Simulation summary

We ran HSE06-D3(BJ) on r²SCAN+rVV10 geometries on a bilayer of WSSe (Se-W-S from the bottom) on WSSe (S-W-Se from the bottom) in AbA BcB stacking (at +2% biaxial strain, sites lettered from the bottom, anions in capitals) (remark: not checked against measurements) and found that its electrostatic potential step (vacuum above minus below) is -40.0 mV.

When AbC AcB-stacked ZrSSe on SnSe2, with ZrSSe ordered Se-Zr-S from the bottom (stacking listed bottom to top, anions in uppercase, layers strained to a common in-plane lattice constant) is calculated with HSE06-D3(BJ) on r²SCAN+rVV10 geometries (remark: not checked against measurements), the electrostatic potential step (vacuum above minus below) is 117.9 mV.

We ran rev-vdW-DF2 on a bilayer of ZrSSe (Se-Zr-S from the bottom) on GaSe in AbbA CaB stacking (sites lettered from the bottom, anions in capitals, strained to a common lattice) (remark: not checked against measurements) and found that its electrostatic potential step (vacuum above minus below) is 56.0 mV, its interlayer shear mode of rigid layers is 12.4 cm-1 and its interlayer breathing mode of rigid layers is 28.9 cm-1.

When a bilayer of GaSe-type Ga2SSe (Se-Ga-Ga-S from the bottom) on SnS2 midway between AbC AccA and AbC BaaB stacking (sites lettered from the bottom, anions in capitals, strained to a common lattice) is calculated with optB86b-vdW (remark: not checked against measurements), the electrostatic potential step (vacuum above minus below) is -174.3 mV.

When a bilayer of WSiGeN4 (N-Si-N-W-N-Ge-N from the bottom) in AbBcBbA AcCbCcA stacking (atomic planes listed from the bottom, A/B/C for anions and a/b/c for cations) is calculated with HSE06-D3(BJ) on r²SCAN+rVV10 geometries (remark: not checked against measurements), the electrostatic potential step (vacuum above minus below) is -1001.9 mV.

When a BP/MoSSe bilayer with BP on top and MoSSe ordered S-Mo-Se from the bottom, in AbA Ba stacking (stacking listed bottom to top, anions in uppercase, layers strained to a common in-plane lattice constant) is calculated with rev-vdW-DF2 (remark: not checked against measurements), the electrostatic potential step (vacuum above minus below) is 860.9 mV, the interlayer shear mode of rigid layers is 13.0 cm-1 and the interlayer breathing mode of rigid layers is 53.5 cm-1.

We ran HSE06-D3(BJ) on r²SCAN+rVV10 geometries on a bilayer of GaSe-type Ga2SSe (S-Ga-Ga-Se from the bottom) on PtSe2 midway between AbC AccA and AbC BaaB stacking (stacking listed bottom to top, anions in uppercase, layers strained to a common in-plane lattice constant) (remark: not checked against measurements) and found that its electrostatic potential step (vacuum above minus below) is 294.7 mV.

We ran rev-vdW-DF2 on a bilayer of GaSe-type Ga2SSe (S-Ga-Ga-Se from the bottom) on H-MoTe2 in AbA CaaC stacking (stacking listed bottom to top, anions in uppercase, layers strained to a common in-plane lattice constant) (remark: not checked against measurements) and found that its electrostatic potential step (vacuum above minus below) is 288.8 mV, its interlayer shear mode of rigid layers is 12.9 cm-1 and its interlayer breathing mode of rigid layers is 24.8 cm-1.

We ran HSE06-D3(BJ) on r²SCAN+rVV10 geometries on HfSSe(S-Hf-Se)/HfS2 in AbC CbA stacking, HfSSe on top and its atoms listed from the bottom (stacking listed bottom to top, anions in uppercase, layers strained to a common in-plane lattice constant) (remark: not checked against measurements) and found that its electrostatic potential step (vacuum above minus below) is -30.8 mV.

When a parallel bilayer of MgBr2 on HfSe2 in AbC CaB stacking (stacking listed bottom to top, anions in uppercase, layers strained to a common in-plane lattice constant) is calculated with HSE06-D3(BJ) on r²SCAN+rVV10 geometries (remark: not checked against measurements), the electrostatic potential step (vacuum above minus below) is 68.5 mV.

We ran rev-vdW-DF2 on a ZrSSe/HfSe2 van der Waals bilayer midway between AbC AbC and AbC BcA stacking, upper ZrSSe layer with S facing HfSe2, Se facing vacuum and Zr in between (stacking listed bottom to top, anions in uppercase, layers strained to a common in-plane lattice constant) (remark: not checked against measurements) and found that its electrostatic potential step (vacuum above minus below) is -84.2 mV.

When a bilayer of SnSSe (Se-Sn-S from the bottom) on PtSe2 in AbC CaB stacking (sites lettered from the bottom, anions in capitals, strained to a common lattice) is calculated with optB86b-vdW (remark: not checked against measurements), the electrostatic potential step (vacuum above minus below) is -270.3 mV.

When a bilayer of H-MoSeTe (Se-Mo-Te from the bottom) midway between AbA BaB and AbA CbC stacking (atomic planes listed from the bottom, A/B/C for anions and a/b/c for cations) is calculated with optB86b-vdW (remark: not checked against measurements), the electrostatic potential step (vacuum above minus below) is 1273.2 mV.

We ran rev-vdW-DF2 on a bilayer of GaSe-type Ga2SeTe (Se-Ga-Ga-Te from the bottom) in AbbA BccB stacking (atomic planes listed from the bottom, A/B/C for anions and a/b/c for cations) (remark: not checked against measurements) and found that its electrostatic potential step (vacuum above minus below) is 631.4 mV, its interlayer shear mode of rigid layers is 13.6 cm-1 and its interlayer breathing mode of rigid layers is 23.0 cm-1.

We ran optB86b-vdW on AbC BaC-stacked PtSSe on HfS2, with PtSSe ordered Se-Pt-S from the bottom (stacking listed bottom to top, anions in uppercase, layers strained to a common in-plane lattice constant) (remark: not checked against measurements) and found that its electrostatic potential step (vacuum above minus below) is -818.9 mV, its interlayer shear mode of rigid layers is 11.3 cm-1 and its interlayer breathing mode of rigid layers is 27.0 cm-1.

When AcBbA BcCaB-stacked bilayer Al2Te3 (α-In2Se3 structure) with the tetrahedral sides facing each other (atomic planes listed from the bottom, A/B/C for anions and a/b/c for cations) is calculated with HSE06-D3(BJ) on r²SCAN+rVV10 geometries (remark: not checked against measurements), the electrostatic potential step (vacuum above minus below) is -13.6 mV.

When a bilayer of H-WSeTe (Se-W-Te from the bottom) in AbA CaC stacking (atomic planes listed from the bottom, A/B/C for anions and a/b/c for cations) is calculated with optB86b-vdW (remark: not checked against measurements), the electrostatic potential step (vacuum above minus below) is 1307.7 mV, the interlayer shear mode of rigid layers is 13.1 cm-1 and the interlayer breathing mode of rigid layers is 23.6 cm-1.

We ran HSE06-D3(BJ) on r²SCAN+rVV10 geometries on a bilayer of GaSe-type Ga2SSe (S-Ga-Ga-Se from the bottom) in AbbA AccA stacking (atomic planes listed from the bottom, A/B/C for anions and a/b/c for cations) (remark: not checked against measurements) and found that its electrostatic potential step (vacuum above minus below) is 447.2 mV.

We ran HSE06-D3(BJ) on r²SCAN+rVV10 geometries on 6-layer WSe2 in AbA BcB AbA CaC AbA BcB stacking (atomic planes listed from the bottom, A/B/C for anions and a/b/c for cations) (remark: not checked against measurements) and found that its electrostatic potential step (vacuum above minus below) is -44.6 mV and its out-of-plane 2D polarization (positive upward) is -0.395 pC/m.

We ran HSE06-D3(BJ) on r²SCAN+rVV10 geometries on a bilayer of HfSSe (Se-Hf-S from the bottom) on ZrS2 in AbC CaB stacking (sites lettered from the bottom, anions in capitals, strained to a common lattice) (remark: not checked against measurements) and found that its electrostatic potential step (vacuum above minus below) is 68.0 mV.

When a bilayer of PtSSe (Se-Pt-S from the bottom) on H-MoTe2 in AbA BaC stacking (stacking listed bottom to top, anions in uppercase, layers strained to a common in-plane lattice constant) is calculated with rev-vdW-DF2 (remark: not checked against measurements), the electrostatic potential step (vacuum above minus below) is -853.5 mV, the interlayer shear mode of rigid layers is 15.9 cm-1 and the interlayer breathing mode of rigid layers is 26.7 cm-1.

We ran optB86b-vdW on a bilayer of PtSSe (S-Pt-Se from the bottom) in AbC CbA stacking (atomic planes listed from the bottom, A/B/C for anions and a/b/c for cations) (remark: not checked against measurements) and found that its electrostatic potential step (vacuum above minus below) is 1307.8 mV.

When a bilayer of GaSe-type GaInSe2 (Se-In-Ga-Se from the bottom) on SnSe2 in AbC CaaC stacking (stacking listed bottom to top, anions in uppercase, layers strained to a common in-plane lattice constant) is calculated with optB86b-vdW (remark: not checked against measurements), the electrostatic potential step (vacuum above minus below) is 240.3 mV.

When a ZrSSe (Se-Zr-S from the bottom) on PtSe2 bilayer midway between AbC AcB and AbC BaC stacking (stacking listed bottom to top, anions in uppercase, layers strained to a common in-plane lattice constant) is calculated with optB86b-vdW (remark: not checked against measurements), the electrostatic potential step (vacuum above minus below) is 13.2 mV.